Computed values

| Compound | Symmetry | System | Method | Surface relaxation Δz of the outer Ni atoms (relative to the slab center, outward positive) [Å] | Surface relaxation Δz of the outer Hf atoms (relative to the slab center, outward positive) [Å] | Surface relaxation Δz of the outer Sn atoms (relative to the slab center, outward positive) [Å] |
|---|---|---|---|---|---|---|
| (110)-oriented full-Heusler Ni2HfSn surface | Fm-3m, no. 225 | top layer Ni2HfSn, then Ni2HfSn | r2SCAN | -0.17 | 0.02 | 0.14 |